When the reaction Co(iPr-amd)* → Co(CH3CH(CH3)NC(CH2)NCH(CH3)CH3)* + H* on Si-terminated CoSi2(111) (iPr-amd: N,N'-diisopropylacetamidinate) is calculated with rev-vdW-DF2 (remark: this method puts whole depositions too far uphill), the ΔE<sub>rxn</sub> (species adsorbed separately) is 0.69 eV.

When the reaction AlClF2* → AlClF* + F* on Al/Co-terminated CoAl(110) is calculated with optB88-vdW//rev-vdW-DF2 (remark: this method puts whole depositions too far uphill), the ΔE<sub>rxn</sub> (species adsorbed separately) is 0.64 eV.

When the reaction chain-C6* → CCCCC* + C* on Si-terminated tetragonal WSi2(112) (chain-C6: a chain of bare carbon atoms) is calculated with rev-vdW-DF2 (remark: not checked against measurements; the surface itself rearranges), the ΔE<sub>rxn</sub> (species adsorbed separately) is 0.66 eV.

When splitting of CHOH* into co-products CH* and OH* on the (111) face of platinum is calculated with rev-vdW-DF2 (remark: not checked against measurements), the ΔE<sub>rxn</sub> (species adsorbed separately) is 0.23 eV.

We ran optB88-vdW//rev-vdW-DF2 on the reaction Al(N(CH3)2)Cl2* → AlCl2* + N(CH3)2* on Al-terminated γ-TiAl(110) (remark: this method puts whole depositions too far uphill) and found that its ΔE<sub>rxn</sub> (species adsorbed separately) is 0.43 eV.

When the reaction SiH3F* → SiH3* + F* on Si-terminated hexagonal MoSi2(10-11) is calculated with r²SCAN+rVV10//rev-vdW-DF2 (remark: not checked against measurements), the ΔE<sub>rxn</sub> (species adsorbed separately) is -0.85 eV.

When the reaction SiBr* → Br* + Si* on Si-terminated TiSi(210) (axes b < c < a) is calculated with optB88-vdW//rev-vdW-DF2 (remark: not checked against measurements), the ΔE<sub>rxn</sub> (species adsorbed separately) is -0.24 eV.

We ran RPBE//rev-vdW-DF2 on CH<sub>3</sub>CH_ad → CH<sub>3</sub>C_ad + H_ad on IrSi (011) (Si-terminated, axes b < a < c) (remark: not checked against measurements) and found that its ΔE<sub>rxn</sub> (species adsorbed separately) is 0.50 eV.

When the reaction Al(N(CH3)2)3* + TiCpCl3* → Al(N(CH3)2)3Cl* + TiCpCl2* on Al-terminated Al3Ti(110) is calculated with optB88-vdW//rev-vdW-DF2 (remark: this method puts whole depositions too far uphill), the ΔE<sub>rxn</sub> (species adsorbed separately) is -0.70 eV.

We ran r²SCAN+rVV10//rev-vdW-DF2 on splitting of Al(CH<sub>3</sub>)<sub>2</sub>Cl* into co-products Al(CH<sub>3</sub>)Cl* and CH<sub>3</sub>* on the (111) face of molybdenum (remark: this method puts whole depositions too far uphill) and found that its ΔE<sub>rxn</sub> (species adsorbed separately) is 0.07 eV.

We ran rev-vdW-DF2 on dissociation of adsorbed AlH<sub>2</sub>Cl into AlHCl* and H* on Al-terminated θ-CuAl<sub>2</sub>(001) (remark: this method puts whole depositions too far uphill) and found that its ΔE<sub>rxn</sub> (species adsorbed separately) is 0.16 eV.

When the reaction CHC(O)CH2O* → CH2C(CH)O* + O* on Cu(111) is calculated with r²SCAN+rVV10//rev-vdW-DF2 (remark: not checked against measurements), the ΔE<sub>rxn</sub> (species adsorbed separately) is 0.40 eV.

We ran optB88-vdW//r²SCAN+rVV10 on the reaction [C2H5O]* + HfI4 → I* + [C2H5O]HfI3 at a full inhibitor layer of ethanol (bound by EtOH → C2H5O* + ½ H2; 6.7 per nm²) on bare W(110) (1.48 nm² cell) (remark: not checked against measurements) and found that its E(adsorbed products) − E(separated reactants) is -0.81 eV.

When the reaction Si(OH)(OtBu)3 → Si(OH)(OtBu)2* + OtBu* (Si(OH)(OtBu)3 = tris(tert-butoxy)(hydroxy)silane) on bare Ru(0001) (1.01 nm² cell) is calculated with r²SCAN+rVV10 (remark: not checked against measurements), the reaction energy with the products still adsorbed and the surface annealed, referenced to the separated reactants is -2.63 eV.

When the ligand transfer F* + GeCl4 → Cl* + GeFCl3, which hands Cl to a top Hf atom (originally bonded to 5 F and 3 O) on fluorinated m-HfO<sub>2</sub>(-111) with 18.3 F/nm² (1.31 nm² cell) is calculated with HSE06-D3(BJ)//r²SCAN+rVV10 (remark: not checked against measurements; other bonds change too; the product has a lower form; the starting site has a lower form; the surface is metastable, as it has a lower form), the reaction energy from the separated reactants to the separated products is 1.27 eV and the energy to desorb the gaseous product is 1.18 eV.

We ran RPBE//rev-vdW-DF2 on OH_ads → H_ads + O_ads on O-precovered Rh(111), with 7.9 × 10^14 O atoms/cm² already on the surface (1.01 nm² cell) (remark: not checked against measurements; the layer rearranges into a higher form than its reference, and a lower one may exist; the search may have missed a lower arrangement of the layer) and found that its ΔE<sub>rxn</sub> (species adsorbed separately) is 0.50 eV.

When cleavage of hydrogen from surface-bound CH<sub>2</sub>C(C)CH<sub>2</sub>, with CH<sub>2</sub>C(C)CH and H both staying adsorbed, on RuAl(100) terminated by aluminum is calculated with RPBE//rev-vdW-DF2 (remark: not checked against measurements), the ΔE<sub>rxn</sub> (species adsorbed separately) is 1.54 eV.

We ran r²SCAN+rVV10 on the reaction N-H* + MoO2Cl2 → N-MoO2Cl* + HCl at a full inhibitor layer of CF3C2H4SH (bound by CF3C2H4SH + NH2* → C3H4SF3* + NH3; 3.4 per nm²) on amorphous Si3N4 with 4.3 NH2 and 4.3 NH per nm² (1.16 nm² cell) (remark: not checked against measurements; its edge-sharing tetrahedra may be unusually reactive; one patch of a glass that a learned potential made; the separated products may be too high; the slab has a lower form) and found that its reaction energy from the separated reactants to the separated products is 0.90 eV.

When the etch step (*Si)GeH2F → *SiH + GeHF(g) (GeHF leaving) on Si(111) terminated with one H per outermost Si atom (1.15 nm² cell) is calculated with HSE06-D3(BJ)//r²SCAN+rVV10 (remark: r2SCAN+rVV10 missed its lab check on desorption; other bonds change too), the reaction energy with the separated products as the final state is 1.71 eV.

When Al–Cl bond scission in AlCl* to give Al* and Cl* on Al-terminated Al<sub>3</sub>Ta(110) is calculated with optB88-vdW//rev-vdW-DF2 (remark: this method puts whole depositions too far uphill), the ΔE<sub>rxn</sub> (species adsorbed separately) is -0.26 eV.

When the reaction Ti(CH3CH(CH3)O)4(NH3)* → Ti(CH3CH(CH3)OH)(CH3CH(CH3)O)3(NH2)* on N/Ti-terminated TiN(100) is calculated with rev-vdW-DF2 (remark: this method puts whole depositions too far uphill), the ΔE<sub>rxn</sub> (species adsorbed separately) is 0.60 eV.

We ran HSE06-D3(BJ)//r²SCAN+rVV10 on the reaction [C2H3O2]* + Ru(EtCp)(NC4H4) → EtCp* + [C2H3O2]Ru(NC4H4) (Ru(EtCp)(NC4H4) = (ethylcyclopentadienyl)(pyrrolyl)ruthenium) at a full inhibitor layer of acetic acid (bound by AcOH + OH* → C2H3O2* + H2O; 3.4 per nm²) on OH-terminated amorphous SiO<sub>2</sub> (4.1 OH nm⁻²) (1.45 nm² cell) (remark: not checked against measurements; one patch of a glass that a learned potential made; the by-product is still bonded; the slab has a lower form) and found that its energy of the byproduct-bound intermediate relative to the separated reactants is 1.62 eV.

When the reaction Ni(CH3NC(CH2)NCH3)(Me-amd)* → Ni(Me-amd)* + CH3NC(CH2)NCH3* on Si-terminated NiSi2(111) (Me-amd: N,N'-dimethylacetamidinate) is calculated with rev-vdW-DF2 (remark: this method puts whole depositions too far uphill), the ΔE<sub>rxn</sub> (species adsorbed separately) is -1.02 eV.

When the surface step SiF<sub>2</sub>CH<sub>3</sub>(ads) → SiFCH<sub>3</sub>(ads) + F(ads) on CsCl-structured RuSi(110) with mixed Ru/Si termination is calculated with optB88-vdW//rev-vdW-DF2 (remark: not checked against measurements), the ΔE<sub>rxn</sub> (species adsorbed separately) is 0.51 eV.